Simulation summary

At the HSE06 on r2SCAN geometries level, AlP (F-43m) at 6.25% Te occupancy of the P site (1.5×10²¹ Te atoms per cm³) (periodic array of neutral dopants, at the undoped r2SCAN lattice, no spin-orbit coupling) (remark: not checked against measurements) shows a Fermi level position above the conduction band edge of the undoped host in the rigid-band approximation (RBA) at the same electron count of 0.534 eV and an electronic density of states at E_F from the undoped band structure, rigidly filled with the same number of conduction electrons of 5.2e+21 per eV per cm³.

At the DFT-r2SCAN level, ZnO in the P63mc structure containing 5.9×10²⁰ hydrogen impurities per cubic centimeter on 1.39% of the oxygen lattice positions (periodic array of neutral dopants, at the undoped r2SCAN lattice, no spin-orbit coupling) (remark: not checked against measurements) shows a height of the Fermi level above the conduction band bottom of 0.776 eV.

At the HSE06 on r2SCAN geometries level, heavily As-doped diamond (Fd-3m, doping concentration 2.8 × 10²¹ cm⁻³, 1.56% of C lattice sites) (periodic array of neutral dopants, at the undoped r2SCAN lattice, no spin-orbit coupling) (remark: not checked against measurements) shows a Fermi level position above the conduction band edge of the undoped host in the rigid-band approximation (RBA) at the same electron count of 0.431 eV and an electronic density of states at E_F from the undoped band structure, rigidly filled with the same number of conduction electrons of 1e+22 per eV per cm³.

At the LAK on r2SCAN geometries level, Zn2SnO4 (P4122) doped to 3.1×10²¹ cm⁻³ with F on the O sublattice (6.25% of sites) (periodic array of neutral dopants, site beside 3 Zn and 1 Sn, at the undoped r2SCAN lattice, site symmetry 1, no spin-orbit coupling) (remark: not checked against measurements; another form is close in energy, and other methods may prefer it; the Fermi level is uncertain) shows a height of the Fermi level above the conduction band bottom of 1.829 eV.

According to LAK on r2SCAN geometries, 3C-SiC:S (F-43m, 1.56% of Si sites, [S] = 7.6×10²⁰ cm⁻³) (periodic array of neutral dopants, at the undoped r2SCAN lattice, site symmetry -43m, no spin-orbit coupling) (remark: not checked against measurements; another form is close in energy, and other methods may prefer it) has a Fermi level position above the conduction band edge of the undoped host in the rigid-band approximation (RBA) at the same electron count of 0.627 eV and an electronic density of states at E_F from the undoped band structure, rigidly filled with the same number of conduction electrons of 4e+21 per eV per cm³.

At the LAK on r2SCAN geometries level, AlAs (F-43m) with Si on 3.12% of the Al sites (6.8×10²⁰ cm⁻³) (periodic array of neutral dopants, at the undoped r2SCAN lattice, no spin-orbit coupling) (remark: not checked against measurements) shows a height of the Fermi level above the conduction band bottom of 0.253 eV.

At the TASK on r2SCAN geometries level, 3C-SiC (F-43m) containing 1.5×10²¹ cm⁻³ of substitutional Se_Si (3.12% of the Si sublattice) (periodic array of neutral dopants, at the undoped r2SCAN lattice, site symmetry -43m, no spin-orbit coupling) (remark: not checked against measurements; another form is close in energy, and other methods may prefer it) shows a Fermi level position above the conduction band edge of the undoped host in the rigid-band approximation (RBA) at the same electron count of 1.031 eV and an electronic density of states at E_F from the undoped band structure, rigidly filled with the same number of conduction electrons of 5.2e+21 per eV per cm³.

According to HSE06 on r2SCAN geometries, BP (F-43m) with Sn on 1.56% of the B sites (6.7×10²⁰ cm⁻³) (periodic array of neutral dopants, at the undoped r2SCAN lattice, no spin-orbit coupling) (remark: not checked against measurements) has a Fermi level position above the conduction band edge of the undoped host in the rigid-band approximation (RBA) at the same electron count of 0.200 eV and an electronic density of states at E_F from the undoped band structure, rigidly filled with the same number of conduction electrons of 5.2e+21 per eV per cm³.

According to DFT-r2SCAN, Zn2SnO4 (P4122) with Zr at 3.12% of the Zn positions and a dopant density of 7.7×10^20 cm^-3 (periodic array of neutral dopants, site beside 6 O, at the undoped r2SCAN lattice, site symmetry 2, no spin-orbit coupling) (remark: not checked against measurements; another form is close in energy, and other methods may prefer it) has a Fermi level position above the conduction band edge of the undoped host in the rigid-band approximation (RBA) at the same electron count of 1.380 eV and an electronic density of states at E_F from the undoped band structure, rigidly filled with the same number of conduction electrons of 2.2e+21 per eV per cm³.

At the HSE06 on r2SCAN geometries level, c-BN:Se (F-43m) with Se_N on 6.25% of N sites, 5.3×10²¹ cm⁻³ (periodic array of neutral dopants, at the undoped r2SCAN lattice, no spin-orbit coupling) (remark: not checked against measurements) shows a Fermi level position above the CBM (pristine host, same electron density, compensating jellium) of 1.209 eV.

At the LAK on r2SCAN geometries level, InGaZnO4 (R3m) with I on 1.56% of the O sites (7.7×10²⁰ cm⁻³) (crystal with Ga and Zn in separate layers, periodic array of neutral dopants, site beside 1 Ga and 3 Zn, at the undoped r2SCAN lattice, no spin-orbit coupling) (remark: not checked against measurements) shows a height of the Fermi level above the conduction band bottom of 0.988 eV.

At the LAK on r2SCAN geometries level, rutile GeO2 (P42/mnm) doped with Cl on 1.04% of the O sites (7.5×10²⁰ cm⁻³) (periodic array of neutral dopants, at the undoped r2SCAN lattice, no spin-orbit coupling) (remark: not checked against measurements) shows a height of the Fermi level above the conduction band bottom of 0.853 eV.

According to DFT-r2SCAN, Ge-doped InGaZnO4 (R3m, 4% of Ga sites, 4.9×10²⁰ cm⁻³) (crystal with Ga and Zn in separate layers, periodic array of neutral dopants, at the undoped r2SCAN lattice, no spin-orbit coupling) (remark: not checked against measurements) has a Fermi level position above the conduction band edge of the undoped host in the rigid-band approximation (RBA) at the same electron count of 0.788 eV and an electronic density of states at E_F from the undoped band structure, rigidly filled with the same number of conduction electrons of 1.1e+21 per eV per cm³.

At the LAK on r2SCAN geometries level, Mo:MgZnO2 (Pmc2₁) at [Mo] = 6.6×10²⁰ cm⁻³, i.e. 3.12% of the Zn sites (ordered alloy, periodic array of neutral dopants, at the undoped r2SCAN lattice, site symmetry 1, no spin-orbit coupling) (remark: not checked against measurements; another form is close in energy, and other methods may prefer it) shows a height of the Fermi level above the conduction band bottom of 0.685 eV.

At the TASK on r2SCAN geometries level, cerium-doped In2O3 (Ia-3) containing 9.5×10²⁰ cm⁻³ of substitutional Ce_In (3.12% of that sublattice) (periodic array of neutral dopants, site beside 6 O, at the undoped r2SCAN lattice, site symmetry 2, no spin-orbit coupling) (remark: not checked against measurements; another form is close in energy, and other methods may prefer it; dopant states pin the Fermi level, so the carrier count is an estimate) shows a Fermi level position above the conduction band edge of the undoped host in the rigid-band approximation (RBA) at the same electron count of 0.607 eV and an electronic density of states at E_F from the undoped band structure, rigidly filled with the same number of conduction electrons of 9.2e+20 per eV per cm³.

At the DFT-r2SCAN level, BAs (F-43m) at 6.25% Te occupancy of the As site (2.3×10²¹ Te atoms per cm³) (periodic array of neutral dopants, at the undoped r2SCAN lattice, no spin-orbit coupling) (remark: not checked against measurements) shows a Fermi level position above the CBM (pristine host, same electron density, compensating jellium) of 0.442 eV.

According to LAK on r2SCAN geometries, O-doped AlN (P63mc, 6.25% of N sites substituted, 3.0×10²¹ cm⁻³) (periodic array of neutral dopants, at the undoped r2SCAN lattice, no spin-orbit coupling) (remark: not checked against measurements) has a Fermi level position above the conduction band edge of the undoped host in the rigid-band approximation (RBA) at the same electron count of 0.998 eV and an electronic density of states at E_F from the undoped band structure, rigidly filled with the same number of conduction electrons of 1.4e+22 per eV per cm³.

At the DFT-r2SCAN level, cubic ZnS (F-43m) with I on 6.25% of the S sites (1.6×10²¹ cm⁻³) (periodic array of neutral dopants, at the undoped r2SCAN lattice, no spin-orbit coupling) (remark: not checked against measurements; the sampled k-points may miss some valleys) shows a Fermi level position above the CBM (pristine host, same electron density, compensating jellium) of 1.183 eV.

According to DFT-r2SCAN, hexagonal wurtzite CdS (P6₃mc) containing 2.8×10²⁰ Al per cm³ on Cd sites, 1.39% of them (periodic array of neutral dopants, at the undoped r2SCAN+rVV10 lattice, no spin-orbit coupling) (remark: not checked against measurements) has a Fermi level position above the CBM (pristine host, same electron density, compensating jellium) of 0.680 eV.

At the DFT-r2SCAN level, SnO2 (tetragonal, P42/mnm) with 1.04% Br occupancy of the O site (5.7×10²⁰ cm⁻³) (periodic array of neutral dopants, at the undoped r2SCAN lattice, site symmetry mm2, no spin-orbit coupling) (remark: not checked against measurements; another form is close in energy, and other methods may prefer it) shows a Fermi level position above the CBM (pristine host, same electron density, compensating jellium) of 0.900 eV.

At the TASK on r2SCAN geometries level, hexagonal wurtzite CdSe (P6₃mc) containing 2.4×10²⁰ I per cm³ on Se sites, 1.39% of them (periodic array of neutral dopants, at the undoped r2SCAN+rVV10 lattice, no spin-orbit coupling) (remark: not checked against measurements) shows a height of the Fermi level above the conduction band bottom of 0.680 eV.

According to LAK on r2SCAN geometries, Bi-doped ZnO (P63mc, 6.25% of Zn sites substituted, 2.6×10²¹ cm⁻³) (periodic array of neutral dopants, at the undoped r2SCAN lattice, no spin-orbit coupling) (remark: not checked against measurements) has a Fermi level position above the conduction band edge of the undoped host in the rigid-band approximation (RBA) at the same electron count of 1.737 eV and an electronic density of states at E_F from the undoped band structure, rigidly filled with the same number of conduction electrons of 3.3e+21 per eV per cm³.

According to DFT-r2SCAN, tin-doped Ga2O3 in the α (R-3c) phase (Sn on 6.25% of Ga sites, 2.6×10²¹ Sn atoms per cm³) (periodic array of neutral dopants, at the undoped r2SCAN lattice, no spin-orbit coupling) (remark: not checked against measurements) has a Fermi level position above the conduction band edge of the undoped host in the rigid-band approximation (RBA) at the same electron count of 1.804 eV and an electronic density of states at E_F from the undoped band structure, rigidly filled with the same number of conduction electrons of 3e+21 per eV per cm³.

According to TASK on r2SCAN geometries, S-substituted AlAs (F-43m, 3.12% S occupancy on the As site, 6.8×10²⁰ cm⁻³) (periodic array of neutral dopants, at the undoped r2SCAN lattice, no spin-orbit coupling) (remark: not checked against measurements) has a Fermi level position above the conduction band edge of the undoped host in the rigid-band approximation (RBA) at the same electron count of 0.351 eV and an electronic density of states at E_F from the undoped band structure, rigidly filled with the same number of conduction electrons of 3.3e+21 per eV per cm³.